Q: What does r²SCAN give for IrCo2NiAl4 (Pmmm) (-1.5% (001) biaxial strain) (remark: doubtful)?
A: The strain energy is 5.031 meV per atom and the average in-plane stress (tensile positive) is -4.235 GPa.

Q: What does AM05 give for wolframite-type FeNbO4 (remark: not the ground state)?
A: The largest on-site spin moment is 3.961 Bohr magnetons.

Task: estimate the r²SCAN result for FeCoNi2 (Fm-3m).
Answer: electronic DOS in a window of about ±0.2 eV centered on the Fermi energy 0.885 states/eV per atom, average Fermi velocity 3.877 10⁵ m/s, spin polarisation near the Fermi level -70.55 % and largest on-site spin moment 3.002 Bohr magnetons

Task: estimate the r²SCAN result for K2NiF4-type Sr2SnO4 (I4/mmm) (-1.6% (110) biaxial strain).
Answer: average volume per atom 14.6 Å^3/atom

Task: estimate the GGA-PBEsol result for FePI (Pmn21).
Answer: transverse sound velocity v_t of the polycrystalline aggregate 3.233 km s⁻¹ and elastic Debye temperature θ_D 411.3 K

Task: estimate the r²SCAN result for Ti2SiO6 (C2) (uniaxial strain ε = -3% along [001]) (remark: doubtful).
Answer: m_e* 1.83 mₑ

Task: estimate the PBE+D3(BJ) result for In2Ga2SSe3 (P3m1) (+1.5% biaxial strain in the (0001) plane).
Answer: lowest optical phonon frequency at Γ (imaginary shown as negative) 18.66 cm^-1

Task: estimate the PBE+D3(BJ) result for InGa5PAs5 (Cm) (+3% (010) biaxial strain).
Answer: strain energy 18.12 meV per atom and average in-plane stress (tensile positive) 3.915 GPa

Q: What does GGA-PBEsol give for Fe3Li (Pm-3m)?
A: The bulk modulus is 147 GPa.

Task: estimate the PET-OMAD-S+D3(BJ) (machine-learned potential) result for a 2D form of PdPtSe2S2 (uniaxial strain of +1.5% parallel to the shortest primitive vector).
Answer: strain energy 2.082 meV per atom and 2D uniaxial stress σ (positive in tension) 0.872 N/m

Task: estimate the GGA-PBE result for TiSiC2 (P3m1) (P3m1 order with 12% unlike pairs).
Answer: average volume per atom 11.8 Å^3/atom

When WO2 (monoclinic, P21/c) is measured, the density is 10.8 g/cm³ (298 K).
Q: What does GGA-PBEsol give for rutile WO2?
A: The density is 10.94 g/cm3, the average nearest-neighbor distance ⟨d_NN⟩ is 1.965 Å, the lattice parameter a is 4.955 Å, the unit-cell edge length c is 2.670 Å and the average nearest-neighbor distance at the 6-coordinate W site is 2.013 Å.

Experiment gives AlN (P63mc) a formation enthalpy of -1.66 eV/atom (298 K).
Task: estimate the DFT-LDA result for AlN (P63/mmc) (remark: doubtful: it includes the strain energy of another functional's geometry).
Answer: formation energy -1.51 eV atom⁻¹

Q: What does optB88-vdW give for Ga2AlPAs2 (I-4m2)?
A: The C13 is 46.11 GPa, the C33 is 106.2 GPa, the C44 is 55.07 GPa, the ν_VRH is 0.231, the Vickers hardness (empirical model) is 6.559 GPa and the polycrystalline longitudinal sound velocity is 5.436 km s⁻¹.

Task: estimate the GGA-PBE result for Ba2ScTaO6 (Amm2) (uniaxial strain ε = +1% along [010]).
Answer: strain energy 0.816 meV per atom and uniaxial stress (+ tensile, − compressive) 1.994 GPa

Task: estimate the r²SCAN result for PtNi2 (I4/mmm) (remark: doubtful: it includes the strain energy of another functional's geometry).
Answer: formation energy -0.04 eV atom⁻¹

Q: What does GGA-PBEsol give for BiPO4 (Cmcm) (under 12 GPa pressure)?
A: The calculated min. direct gap is 4.238 eV.

Q: What does r²SCAN give for Al5BN6 (P3m1) (under 5 GPa pressure)?
A: The direction-averaged hole mass m_h (harmonic mean) is 0.836 mₑ.

Task: estimate the DFT-LDA result for SnSi11 (Pmm2) (remark: doubtful: the gap is so narrow that the bands may be crossed or inverted).
Answer: calculated min. direct gap 0.230 eV

Q: What does EAM (force field) give for Zr2Ta (P3m1)?
A: The lowest optical phonon frequency at Γ (imaginary shown as negative) is 50.62 cm^-1.

Task: estimate the PET-MAD-S 1.6 (machine-learned potential) result for MgCd2HgS4 (Amm2).
Answer: Hill shear modulus 15.50 GPa and Young's modulus (Voigt–Reuss–Hill average) 42.71 GPa

Task: estimate the MEAM (force field) result for MnFe3 (C2/m) (uniaxial ε_[001] = +4.5%, ε_⊥ = 0) (remark: doubtful).
Answer: strain energy 17.37 meV per atom and uniaxial stress (+ tensile, − compressive) 9.754 GPa

Q: What does GGA-PBEsol give for zinc-blende HfC (F-43m)?
A: The calculated bandgap is 0.19 eV.

Q: What does GGA-PBEsol give for AlW (Cmmm) (in the TiW lattice)?
A: The electronic DOS in a window of about ±0.2 eV centered on the Fermi energy is 0.504 states/eV per atom and the average Fermi velocity is 6.422 10⁵ m/s.